[DFT (PBEsol)] CsRb3Cd2Sn2 (space group Pm, #6), neutral Sn vacancy (V(Sn)) (8-fold site), supercell of 32 atoms (remark: doubtful): net μ_spin per cell = 0.260 μ_B, max. atomic spin moment ms = 0.012 μ_B
[DFT-LDA] FePd3Cu(001) surface (space group Cmcm, #63), film thickness 7.7 Å (remark: doubtful: it includes the strain energy of another functional's geometry): surface energy per unit area = 2.20 J m-2
[HSE06 hybrid DFT] Zr2Nb2C3 (space group R-3m): density of electronic states g(E) within roughly 0.2 eV on either side of the Fermi level = 0.314 states/eV per atom
[r2SCAN meta-GGA] UIr3 (space group Pm-3m), (111) surface, 4.6 Å film: surface energy per unit area = 2.21 J m-2
[HSE06 hybrid DFT] MgCN2 (space group R-3m), (11-20) surface, 4.9 Å film: EA = 1.62 eV
[MACE-MPA-0 (machine-learned potential)] BaCu2Si (space group R-3m), Ni substituting for Cu, 1 in 16: substitutional energy = -0.24 eV
[r2SCAN+rVV10] MgCuP(10-10) surface (space group P-62m, #189), film thickness 21.7 Å: VBM depth below vacuum = 2.97 eV
[r2SCAN+D3(BJ)] caesium metaphosphate (space group Pnma, #62), neutral Cs vacancy (V(Cs)), supercell of 40 atoms (remark: doubtful: the cell isn't fully relaxed): net μ_spin per cell = 1 μ_B, max. atomic spin moment ms = 0.080 μ_B
[r2SCAN+rVV10] Mn2Ta2O7 (space group C2/m), (010) surface, 8.9 Å film (remark: not the ground state; doubtful: it includes the strain energy of another functional's geometry): surface energy per unit area = 0.82 J m-2
[HSE06 hybrid DFT] Ni2Cu3Al4In (space group Cm, #8) (remark: doubtful: it includes the strain energy of another functional's geometry): ΔH_mix relative to Ni2Cu3Al5 (Cm) and Ni2Cu3In5 (Cm) = 52.95 meV/atom
[DFT-LDA] sodium azide (space group R-3m, #166), neutral O at an interstitial site (O(i)), supercell of 32 atoms (remark: doubtful): computed widest gap in the density of states around EF = 1.560 eV
[PET-OMat-S (machine-learned potential)] ordered Ga0.5Al0.5Bi (space group I-42d, #122): elastic stiffness constant C44 = 27.00 GPa, Poisson's ratio (Hill) = 0.253, longitudinal wave velocity of the polycrystalline aggregate = 3.160 km s⁻¹, isotropic aggregate VS = 1.816 km s⁻¹, Debye temperature (elastic) = 185.8 K
[PBEsol+DMFT] Ba3MnN3 (space group P6_3/m, #176), Ca at the Ba position (Ca(Ba)), 1-in-12 replacement: largest paramagnetic-state d-shell local moment at long times = 1.603 μ_B, max. instantaneous d moment = 2.215 μ_B
[PET-OMat-S (machine-learned potential)] Ti2IrRh9 (space group P4/mmm), neutral Ir vacancy, 48-atom cell, from the pure elements: formation enthalpy = 1.28 eV
[DFT (PBEsol)] trititanium aluminide(100) surface (space group I4/mmm, #139), film thickness 7.9 Å: workfunction = 4.06 eV
[r2SCAN meta-GGA] Cs2NaFeBr6 (space group I4/mmm, #139), Ra at the Cs position (Ra(Cs)), 1-in-6 replacement (remark: not the ground state): substitutional energy = -2.38 eV
[r2SCAN+D3(BJ)-ATM+SOC] LiBa2AgP2(11-20) surface (space group P-6m2, #187), film thickness 4.4 Å: VBM depth below vacuum = 2.62 eV
[HSE06 hybrid DFT] Ca2BiTaO6 (space group R-3): lattice constant a = 5.861 Å, lattice constant c = 14.19 Å
[HSE06 hybrid DFT] SrHN(001) surface (space group Pnma, #62), film thickness 11.1 Å: computed direct gap Eg,dir = 1.894 eV
[PET-OMat-S (machine-learned potential)] Sc2FeIn(110) surface (space group P4/mmm, #123), film thickness 9.0 Å: surface energy per unit area = 1.31 J m-2
[DFT (PBEsol)] Fe3Ga2(11-20) surface (space group R-3m, #166), film thickness 8.1 Å: net magnetic moment μ = 1.33 Bohr magnetons per atom
[HSE06 hybrid DFT] wolframite-type zinc tungsten oxide, Br at the O position (Br(O)) (3-fold site), 1-in-16 replacement: average of the 3 shortest interatomic distances from the doping site = 2.758 Å, change in average atomic volume = 23.95 %
[vdW-DF2] La8AgGa2 (space group C2/m): density of electronic states g(E) within roughly 0.4 eV on either side of the Fermi level = 1.240 states/eV per atom
[r2SCAN meta-GGA] Hf2ZrS3Se3 (space group P31m, #157), sheet, 3-layer-thick film: direction-averaged hole mass mh (harmonic mean) = 0.231 m_e
[r2SCAN meta-GGA] Sc3CoAu2 (space group P4/mmm, #123), Zn at the Au position (Zn(Au)), 5.56% Zn doping (remark: doubtful): net μ_spin per cell = 4.966 μ_B
[DFT (PBEsol)] ZrBrCl, neutral Br-on-Cl antisite in a sheet, 36-atom cell: computed widest gap in the density of states around EF = 0.498 eV, computed E_gap (HOMO-LUMO) = 0.498 eV
[r2SCAN meta-GGA] SrCa2Al (space group P4/mmm, #123): volume = 37.0 Å3/atom
[r2SCAN meta-GGA] CuIn2Se3Cl (space group Cm), (010) surface, 10.2 Å film: mean nearest-neighbour distance = 2.454 Å, film thickness measured between the outermost atomic centers = 9.338 Å, separation of the closest pair of atoms = 2.323 Å
[DFT (PBEsol)] LaVNiP2 (space group I-4m2, #119): density of electronic states g(E) within roughly 0.4 eV on either side of the Fermi level = 0.779 states/eV per atom, spin polarization near the Fermi level = 5.73 %, max. atomic spin moment ms = 0.872 μ_B
[DFT (PBEsol)] InAl2N3(010) surface (space group Cc, #9), film thickness 4.9 Å: VBM depth below vacuum = 4.85 eV
[HSE06 hybrid DFT] yttrium(III) fluoride(0001) surface (space group P-3c1, #165), film thickness 6.9 Å: surface energy per unit area = 0.52 J m-2
[HSE06 hybrid DFT] MgAg3(0001) surface (space group P6_3/mmc, #194), film thickness 9.5 Å: computed band gap = 0.00 eV